Simulation summary

We ran PBEsol on Cu_1 on W(211) and found that its distance to the nearest W atom (at its lowest site) is 2.46 Å, its height above the clean surface's outermost atom (at its lowest site) is 1.12 Å, its Bader charge (at its lowest site) is -0.27 e and its magnitude of its Hirshfeld spin moment (at its lowest site) is 0.00 μB.